rock salt SrO, P$_{\mathrm{O}}$, 1/16 substitution by DFT (LDA) -> total spin magnetic moment of the cell 1 Bohr magnetons, largest on-site spin moment 0.450 Bohr magnetons